TlMgO6I (P312) (at 16 GPa) was studied in HSE06, where its volume per atom equals 10.9 Å3/atom.
Within HSE06, ordered KTe0.5Se1.5 (Cc) is found to have a calculated band gap of 2.65 eV.
CaAlF6 (Fm-3m) (+1.5% uniaxial strain along [111], other dimensions held) was studied in PBEsol (remark: without LO-TO splitting), where its ω_max(Γ) equals 569 cm^-1.
Within optB86b-vdW, CdZnSSe (P3m1) is found to have a volume per atom of 24.2 Å3/atom.
Within TASK, Y5GaN6 (P2/m) is found to have a hole effective mass (harmonic mean over directions) of 0.436 m_e.
Within WC, Ca3Zn2Ga (P4/mmm) (+1% biaxial strain in the (100) plane, other dimensions held) is found to have a calculated band gap of 0.00 eV.
Within r2SCAN, GdGa3O6 (gadolinium gallium oxide) (R3) (+2.4% [0001] uniaxial strain) is found to have a net magnetization of 0.70 μB/atom.
Within rMGGAC, Tl2La2SSe3 (P3m1) is found to have a hole effective mass (harmonic mean over directions) of 0.410 m_e.
AuAlS2 (gold aluminum sulfide) (P4_2/m) was studied in rev-vdW-DF2, where its volume per atom equals 25.2 Å3/atom.
TiNbF6 (titanium niobium fluoride) (Fm-3m) was studied in WC, where its net magnetization equals 0.38 μB/atom.
In2Al2N3P (Cm) (+1% uniaxial strain along [001]) was studied in PET-OMat-S+D3(BJ) (machine-learned potential), where its total energy per atom referenced to zero strain equals 0.689 meV atom⁻¹ and its axial stress under uniaxial loading (tensile positive) equals 1.520 GPa.
Within PBEsol+SOC, Nb2Mn3Si (niobium manganese silicide) (R-3m) is found to have a net magnetization of 0.50 μB/atom.
ZnMnSr2O2Se2 (Cm) was studied in r2SCAN, where its calculated band gap equals 1.95 eV.
Sn3Se4 (tin selenide) (C2/m) was studied in PBEsol, where its volume per atom equals 27.3 Å3/atom.
Within r2SCAN, SnPb3S2Se2 (Cmmm) is found to have a formation energy from the elements of -0.60 eV per atom.
Y2In2GaN5 (R-3m) was studied in r2SCAN+rVV10, where its hole effective mass (harmonic mean over directions) equals 0.672 m_e.